Simulation summary

r2SCAN meta-GGA gives ScRuSn2 [I4/mmm] a formation energy of -0.41 eV atom⁻¹.

r2SCAN+U gives K2Fe(PO4)2 [P-3] a formation energy of -2.24 eV atom⁻¹.

r2SCAN+rVV10 predicts that Cs$_{2}$Mg$_{2}$SnTe$_{4}$ [C2/m, monoclinic] has a formation energy of -1.01 eV atom⁻¹.

r2SCAN meta-GGA predicts that SrCoP [P2$_{1}$3, cubic] has a formation energy of -0.74 eV atom⁻¹.

r2SCAN+U+rVV10 gives PbCu$_{2}$MnCl$_{8}$ [P-1, triclinic] a formation energy of -1.03 eV atom⁻¹.

r2SCAN+rVV10 gives BaBi [P6$_{3}$/mmc, hexagonal] a formation energy of -1.07 eV atom⁻¹.

r2SCAN+rVV10 predicts that ScPSe3S [P-1] has a formation energy of -0.91 eV atom⁻¹.

r2SCAN meta-GGA gives Ba3SrCl4F4 [P4mm] a formation energy of -3.62 eV atom⁻¹.

r2SCAN meta-GGA predicts that YTiIr$_{2}$Al [I-4m2, tetragonal] has a formation energy of -0.97 eV atom⁻¹.

r2SCAN+rVV10 predicts that KHPo [Pm, monoclinic] has a formation energy of -0.57 eV atom⁻¹.

r2SCAN meta-GGA gives LiTlTc$_{2}$O$_{8}$ [C2/m, monoclinic] a formation energy of -1.62 eV atom⁻¹.

r2SCAN meta-GGA gives Ba$_{2}$Pd$_{4}$SnSb$_{3}$ [P-4m2, tetragonal] a formation energy of -0.85 eV atom⁻¹.

r2SCAN+rVV10 predicts that FrBrCl [I4/mmm] has a formation energy of -1.52 eV atom⁻¹.

r2SCAN meta-GGA predicts that FeB-type ThSi has a formation energy of -0.72 eV atom⁻¹. In the lab, it shows a formation enthalpy of -126 kJ/mol (298 K).

r2SCAN+rVV10 predicts that RbBeSbTe$_{3}$ [P2$_{1}$/m, monoclinic] has a formation energy of -0.52 eV atom⁻¹.

r2SCAN meta-GGA predicts that Ba$_{5}$LaIn$_{6}$ [Immm, orthorhombic] has a formation energy of -0.55 eV atom⁻¹.

r2SCAN meta-GGA predicts that Ta$_{4}$Pd [Fmmm, orthorhombic] has a formation energy of -0.12 eV atom⁻¹.

r2SCAN+U predicts that CsPbPuCl6 [C2] has a formation energy of -2.06 eV atom⁻¹.

r2SCAN meta-GGA predicts that HfZrMoPt [F-43m] has a formation energy of -0.63 eV atom⁻¹.

r2SCAN+rVV10 gives C$_{8}$H$_{16}$O$_{5}$Sn [C2/c, monoclinic] a formation energy of -0.50 eV atom⁻¹.

r2SCAN meta-GGA predicts that Pd$_{4}$Au [Immm, orthorhombic] has a formation energy of -0.03 eV atom⁻¹.

r2SCAN meta-GGA predicts that Nd3Co13B2 [P6/mmm] has a formation energy of -0.08 eV atom⁻¹.

r2SCAN meta-GGA predicts that Sc$_{2}$FeGeSi [C2/m, monoclinic] has a formation energy of -0.73 eV atom⁻¹.

r2SCAN meta-GGA gives MgAu$_{5}$Al [P4/mmm, tetragonal] a formation energy of -0.32 eV atom⁻¹.